Simulation summary

Na6CdCl8 (Fm-3m, cubic)
functional: r2SCAN
ρ_calc: 2.52 g/cm³
cohesive energy: 3.15 eV/atom

niobium monohydride (R-3m, rhombohedral)
functional: r²SCAN+D4
ρ_calc: 7.25 g/cm³
energy above the convex hull of competing phases: 141 meV atom⁻¹
density of states at the Fermi level: 0.31 per eV per atom
measured: NbH (phase not stated): density 7.6 g/cm³

NaLi7Zn4Se4S4 (P3m1, trigonal)
functional: r2SCAN
ρ_calc: 3.52 g/cm³
energy above the convex hull of competing phases: 21 meV atom⁻¹
cohesive energy: 3.21 eV/atom

TiNbMn2Co4 (P4/mmm, tetragonal)
functional: r2SCAN
ρ_calc: 7.82 g/cm³
energy above the convex hull of competing phases: 7 meV atom⁻¹
cohesive energy: 4.86 eV/atom
density of states at the Fermi level: 0.47 per eV per atom

Ta4Ge4As3Se (P4mm)
functional: r2SCAN
ρ_calc: 10.68 g/cm³
cohesive energy: 5.26 eV/atom
density of states at the Fermi level: 0.234 per eV per atom

Ca3AlO (Pm-3m, cubic)
functional: r2SCAN
ρ_calc: 2.42 g/cm³
energy above the convex hull of competing phases: 13 meV atom⁻¹
cohesive energy: 3.94 eV/atom
density of states at the Fermi level: 0.54 per eV per atom

K3Cu2MgF9 (P4/nbm, tetragonal)
functional: r2SCAN
ρ_calc: 3.74 g/cm³
energy above the convex hull of competing phases: 5 meV atom⁻¹
cohesive energy: 4.11 eV/atom

zircon lutetium orthovanadate
functional: r²SCAN+U
ρ_calc: 6.29 g/cm³
energy above the convex hull of competing phases: -192 meV atom⁻¹
measured: density 6.23 g/cm³ (zircon type)

Sc3Te2Se (I4/mmm, tetragonal)
functional: r²SCAN+rVV10
ρ_calc: 5.50 g/cm³
energy above the convex hull of competing phases: 91 meV atom⁻¹
cohesive energy: 4.85 eV/atom
density of states at the Fermi level: 0.66 per eV per atom

Sb2Te5 (R-3m)
functional: vdW-DF-cx
ρ_calc: 6.87 g/cm³
energy above the convex hull of competing phases: 83 meV atom⁻¹
density of states at the Fermi level: 0.70 per eV per atom

SiBC2 (F-43m)
functional: r2SCAN
ρ_calc: 1.71 g/cm³
energy above the convex hull of competing phases: 728 meV atom⁻¹
cohesive energy: 5.98 eV/atom

TlBaLaSi3O9 (P-1, triclinic)
functional: r2SCAN
ρ_calc: 5.11 g/cm³
energy above the convex hull of competing phases: 26 meV atom⁻¹
cohesive energy: 6.21 eV/atom

LiTb2Ni6Al7Si2 (Cmmm, orthorhombic)
functional: r2SCAN
ρ_calc: 5.74 g/cm³
energy above the convex hull of competing phases: 61 meV atom⁻¹
density of states at the Fermi level: 0.31 per eV per atom

thallium metaphosphate (P-421c, tetragonal)
functional: r2SCAN
ρ_calc: 5.12 g/cm³
energy above the convex hull of competing phases: 21 meV atom⁻¹
cohesive energy: 4.76 eV/atom

(NF3)(CF4) (Pc, monoclinic)
functional: r²SCAN+rVV10
ρ_calc: 2.29 g/cm³
energy above the convex hull of competing phases: 4 meV atom⁻¹
cohesive energy: 3.42 eV/atom

Re3CO (P-3m1, trigonal)
functional: r2SCAN
ρ_calc: 16.37 g/cm³
energy above the convex hull of competing phases: 11 meV atom⁻¹
cohesive energy: 7.15 eV/atom
density of states at the Fermi level: 0.11 per eV per atom